mBEEF run on I3 Ru1, freestanding sheet (remark: doubtful) finished: vacuum work function = 5.63 eV
r²SCAN run on monoclinic O3 Ti1 V1(110) surface (P21/m), d_slab = 9.8 Å (remark: doubtful) finished: vacuum work function = 3.28 eV
r²SCAN run on cubic Hf1 Mg1 Zn2(110) surface (Fm-3m), d_slab = 4.6 Å finished: vacuum work function = 3.86 eV
r²SCAN+rVV10 run on tetragonal Ga1 Ni5 Se2 (I4/mmm), freestanding sheet, 2 ML finished: vacuum work function = 4.92 eV
HSE06 run on PdAuAg4 (C2/m), (100) surface, 12.8 Å film (remark: doubtful) finished: vacuum work function = 4.12 eV
r²SCAN+D3(BJ)-ATM+SOC run on trigonal Mo1 Ta1 W4(10-10) surface (P-3m1), d_slab = 11.7 Å finished: vacuum work function = 4.30 eV
PBEsol run on hexagonal Al3 Cu2 Ni1 Y3(10-10) surface (P-62m), d_slab = 12.0 Å finished: vacuum work function = 3.07 eV
r²SCAN run on Sc4HfN4 (R-3m), (10-11) surface, 11.0 Å film finished: vacuum work function = 3.42 eV
PBEsol run on rhombohedral Co9 Nb1 Ta2(0001) surface (R-3m), d_slab = 6.2 Å finished: vacuum work function = 4.95 eV
LDA run on Mg3Ga (Pm-3m), (111) surface, 12.5 Å film finished: vacuum work function = 3.94 eV
r²SCAN+rVV10 run on CoO2, Ru substituting for Co in a sheet, 1 in 12 finished: vacuum work function = 7.92 eV
r²SCAN run on NbPdGa (I4mm), (110) surface, 6.1 Å film finished: vacuum work function = 4.28 eV